formula  symmetry  case  functional  result  lab value
Ca₄Ag₂Ga  R3̄m  (101̄1) face, slab thickness = 8.8 Å  r²SCAN+rVV10  density of states within about 0.2 eV of the Fermi level 0.499 states/eV per atom  -
D022 tantalum trialuminide  -  Sb on the Al site (site 1 of 2), site fraction 1/27  PBEsol  substitution energy 2.08 eV  -
Fe₃Pt  I4/mmm  (100) face, slab thickness = 7.3 Å  PBEsol  density of states within about 0.2 eV of the Fermi level 1.066 states/eV per atom; spin polarisation near the Fermi level -56.98 %; largest spin moment on one atom 2.982 μB  -
Sn₃Se₄  C2/m  (110) face, slab thickness = 7.6 Å  optB86b-vdW  calculated smallest direct gap 0.566 eV  -
CdZn₃O₄  Pmn2₁  Ag on the Cd site, site fraction 1/4  r²SCAN+D3(BJ)-ATM  net spin moment of the cell 0.999 μB; largest spin moment on one atom 0.264 μB  -
bismuth germanate  I4̄3d  -  B1WC  calculated widest gap near the Fermi level 4.921 eV; calculated gap between filled and empty levels 4.921 eV  band gap 4.1 eV (eulytite, 298 K, approximate value)
Mg2Y6C  C2/m  -  OFR2  density of states within about 0.2 eV of the Fermi level 0.852 states/eV per atom  -
Cu₂InO₄  I4₁/a  neutral Cu vacancy, 28-site supercell  PBEsol+DMFT  largest lasting moment of a d shell in the paramagnet 0.417 μB; largest instantaneous moment of a d shell 0.855 μB  -